Simulation summary

rhombohedral GaInZnO4 [R3m], point defect As_{Ga} by DD-RSH-CAM (remark: this charge state isn't settled) → shortest As–O bond length, q = +2 1.74 Å, off-center distance of the As dopant, charge state +2 0.00 Å, shortest As–O bond length, q = 0 1.98 Å, off-center distance of the As dopant, charge state 0 0.03 Å
orthorhombic ordered Hf0.5Zr0.5O2 [Cmmm], point defect As_{i} by DFT-r2SCAN → shortest As–O bond length, q = +5 1.79 Å, shortest As–O bond length, q = -1 2.05 Å, shortest As–Hf bond length, q = -3 2.56 Å, shortest As–Hf bond length, q = -4 2.55 Å, shortest As–Hf bond length, q = -5 2.52 Å
monoclinic HfO2, point defect As_{i} by DFT-HSE06 → shortest As–O bond length, q = +5 1.74 Å, shortest As–O bond length, q = +3 1.72 Å, shortest As–O bond length, q = +1 2.06 Å, shortest As–O bond length, q = -1 1.91 Å, shortest As–Hf bond length, q = -3 2.50 Å